Simulation summary

formula	space group	system	theory	dimensionless figure of merit at 600 K, optimised over electron concentration, with the phonon thermal conductivity scaled from 300 K
SSe₈	#13	temperature: 600, bands: hse06, carriers: electrons, doping: 19	derived from AMSET without the carriers' screening of phonons (r2SCAN's bands fitted to HSE06's, with spin-orbit coupling), and from the phonons' Boltzmann equation (r2SCAN+rVV10)	2.10
C₃Lu₄	#220	temperature: 300	derived from AMSET without the carriers' screening of phonons (r2SCAN's bands fitted to HSE06's, with spin-orbit coupling), and from the phonons' Boltzmann equation (r2SCAN+rVV10)	0.21
ScSiTe3	R-3	temperature: 300	derived from AMSET without the carriers' screening of phonons (r2SCAN's bands fitted to HSE06's, with spin-orbit coupling), and from the phonons' Boltzmann equation (r2SCAN+rVV10)	0.41
PtRb₂Se₂	#71	temperature: 300	derived from AMSET without the carriers' screening of phonons (r2SCAN's bands fitted to HSE06's, with spin-orbit coupling), and from the phonons' Boltzmann equation (r2SCAN+rVV10)	0.45